When a Li_i center in cubic scandium oxide [Ia-3] is calculated with DD-RSH-CAM (remark: a lower state may be missing; the carriers may be the host's own; this method missed its lab check on levels), the zero phonon line (hole capture at charge 0) is 6.44 eV, the relaxation energy (hole capture at charge 0) is 1.33 eV, the mean phonon energy (hole capture at charge 0) is 63 meV, the lower bound on the Huang Rhys factor (hole capture at charge 0) is 21.2, the classical barrier to nonradiative capture (hole capture at charge 0) is 4.93 eV and the emission peak if radiative (hole capture at charge 0) is 5.12 eV.
When an Ag_C center in 4H-silicon carbide [P6_3mc] (site 2b, first coordination shell 4 × Si, average site–Si distance 1.88 Å) is calculated with HSE06 (remark: a lower state may be missing), the zero phonon line (hole capture at charge +1) is 1.63 eV, the relaxation energy (hole capture at charge +1) is 0.26 eV, the mean phonon energy (hole capture at charge +1) is 75 meV, the classical barrier to nonradiative capture (hole capture at charge +1) is 1.82 eV, the emission peak if radiative (hole capture at charge +1) is 1.37 eV and the emission width at 300 K (hole capture at charge +1) is 0.35 eV.
When a W_Hf center in ordered Hf0.5Zr0.5O2 [Cmmm] is calculated with r²SCAN with HSE06 band edges, the zero phonon line (hole capture at charge +1) is 2.99 eV, the relaxation energy (hole capture at charge +1) is 1.06 eV, the mean phonon energy (hole capture at charge +1) is 79 meV, the lower bound on the Huang Rhys factor (hole capture at charge +1) is 13.4, the classical barrier to nonradiative capture (hole capture at charge +1) is 0.88 eV and the emission width at 300 K (hole capture at charge +1) is 0.71 eV.
When a Zn_Y center in cubic yttrium oxide (Wyckoff 24d, CN = 6 (O), d_avg = 2.28 Å) is calculated with r²SCAN with HSE06 band edges + a polaron self-interaction correction (remark: this method missed its lab check on levels), the zero phonon line (electron capture at charge 0) is 4.23 eV, the relaxation energy (electron capture at charge 0) is 1.06 eV, the mean phonon energy (electron capture at charge 0) is 49 meV, the lower bound on the Huang Rhys factor (electron capture at charge 0) is 21.9, the classical barrier to nonradiative capture (electron capture at charge 0) is 2.35 eV and the emission width at 300 K (electron capture at charge 0) is 0.62 eV.
We ran DD-RSH-CAM on a Rh_Ge center in ordered Ge0.25Si0.75 [P-4m2] (alloy with ordered site occupancies) (remark: this method missed its lab check on levels) and found that its zero phonon line (electron capture at charge +1) is 0.47 eV, its relaxation energy (electron capture at charge +1) is 0.13 eV, its mean phonon energy (electron capture at charge +1) is 30 meV, its lower bound on the Huang Rhys factor (electron capture at charge +1) is 4.3, its classical barrier to nonradiative capture (electron capture at charge +1) is 0.22 eV and its emission peak if radiative (electron capture at charge +1) is 0.34 eV.
We ran r²SCAN with HSE06 band edges on a Si_N center in Al3N4Y [Cm] (alloy with ordered site occupancy, 2a crystallographic site with 4 adjacent aluminum atoms, 2.02 Å away on average) (remark: a lower state may be missing; this method missed its lab check on levels) and found that its zero phonon line (hole capture at charge -1) is 2.12 eV, its relaxation energy (hole capture at charge -1) is 0.58 eV, its mean phonon energy (hole capture at charge -1) is 66 meV, its lower bound on the Huang Rhys factor (hole capture at charge -1) is 8.8, its classical barrier to nonradiative capture (hole capture at charge -1) is 1.02 eV and its emission width at 300 K (hole capture at charge -1) is 0.50 eV.
When a H_Se center in gamma-indium monoselenide [R3m] (3a site, CN = 3 (In), d_avg = 2.65 Å) is calculated with r²SCAN+rVV10 with HSE06 band edges (remark: this method missed its lab check on levels), the zero phonon line (hole capture at charge -1) is 0.67 eV, the relaxation energy (hole capture at charge -1) is 0.32 eV, the mean phonon energy (hole capture at charge -1) is 29 meV, the classical barrier to nonradiative capture (hole capture at charge -1) is 0.09 eV and the emission width at 300 K (hole capture at charge -1) is 0.32 eV.
We ran DD-RSH-CAM on a Ru_Al center in ordered Ga0.125Al0.875N [Cm] (ordered-alloy cell, site 4b, N coordination number 4, mean interatomic distance to these N atoms 1.89 Å) and found that its zero phonon line (hole capture at charge 0) is 3.15 eV, its relaxation energy (hole capture at charge 0) is 0.79 eV, its mean phonon energy (hole capture at charge 0) is 82 meV, its lower bound on the Huang Rhys factor (hole capture at charge 0) is 9.6, its classical barrier to nonradiative capture (hole capture at charge 0) is 1.77 eV and its emission peak if radiative (hole capture at charge 0) is 2.36 eV.
We ran DD-RSH-CAM on a Ce_Zr center in zirconia [P4_2/nmc] (remark: not checked against measurements) and found that its zero phonon line (hole capture at charge -1) is 4.34 eV, its relaxation energy (hole capture at charge -1) is 1.16 eV, its mean phonon energy (hole capture at charge -1) is 72 meV, its lower bound on the Huang Rhys factor (hole capture at charge -1) is 16.0, its classical barrier to nonradiative capture (hole capture at charge -1) is 2.19 eV and its emission peak if radiative (hole capture at charge -1) is 3.18 eV.
When a Co_Al center in aluminum nitride is calculated with DD-RSH-CAM (remark: this method missed its lab check on levels), the zero phonon line (electron capture at charge 0) is 3.89 eV, the relaxation energy (electron capture at charge 0) is 0.77 eV, the mean phonon energy (electron capture at charge 0) is 91 meV, the lower bound on the Huang Rhys factor (electron capture at charge 0) is 8.5, the classical barrier to nonradiative capture (electron capture at charge 0) is 3.15 eV and the emission peak if radiative (electron capture at charge 0) is 3.12 eV.
We ran DD-RSH-CAM on a Pt_i center in disilicon dinitride oxide [Cmc2_1] (remark: a lower state may be missing; this method missed its lab check on levels) and found that its zero phonon line (electron capture at charge +1) is 4.26 eV, its relaxation energy (electron capture at charge +1) is 1.29 eV, its mean phonon energy (electron capture at charge +1) is 68 meV, its classical barrier to nonradiative capture (electron capture at charge +1) is 1.70 eV, its emission peak if radiative (electron capture at charge +1) is 2.96 eV and its emission width at 300 K (electron capture at charge +1) is 0.75 eV.
We ran DD-RSH-CAM on a Co_Ti center in macedonite (lead titanate) (remark: a charge may not be stable; this method missed its lab check on levels) and found that its zero phonon line (electron capture at charge -1) is 2.52 eV, its relaxation energy (electron capture at charge -1) is 1.40 eV, its mean phonon energy (electron capture at charge -1) is 75 meV, its lower bound on the Huang Rhys factor (electron capture at charge -1) is 18.5, its classical barrier to nonradiative capture (electron capture at charge -1) is 0.23 eV and its emission peak if radiative (electron capture at charge -1) is 1.13 eV.